With OFR2, we obtain for rhombohedral Al₂Mo₅C₂N (R3̄m) (remark: doubtful: it includes the strain energy of another functional's geometry) a ΔEf of -0.16 eV/atom.
With r2SCAN, we obtain for tetragonal Pb₃HgS₂SeTe (I4mm) a ΔEf of -0.47 eV/atom.
With PBEsol, we obtain for trigonal SbB₇P₆As₂ (P3m1) a ΔEf of -0.27 eV/atom.
Calculations on triclinic AuPd₃Lu (P1) (P1 site ordering, fraction of unlike pairs = 44%) with HSE06 (remark: doubtful: it includes the strain energy of another functional's geometry) yield a ΔEf of -0.79 eV/atom.
With WC, we obtain for tetragonal CdBa₂Se₂F₂ (P4̄m2) a ΔEf of -2.41 eV/atom.
Calculations on monoclinic ZnSn₂Pb₃Te₆ (C2/m) with r2SCAN yield a ΔEf of -0.36 eV/atom.
With HSE06+D3(BJ), we obtain for trigonal Re₂NbS₃Se₃ (P3m1) (remark: doubtful: it includes the strain energy of another functional's geometry) a ΔEf of -0.54 eV/atom.
Calculations on HfMo2Se2Te4 (P3m1) with r²SCAN+rVV10 yield a ΔEf of -0.64 eV/atom.